DFT results

hexagonal gallium nitride, V_N–Mn_Ga, charge +1, spin 2, about Cs symmetry, nucleus: Ga with 4 N at 1.94 to 1.98 Å, 3.19 Å from the atom with the most spin, mean of 2 alike / DD-PBE0 on HSE06 geometries / quadrupole coupling eQVzz/h of ⁶⁹Ga: 9.45 MHz / net spin on the atom (in its Voronoi cell): 0.010 electrons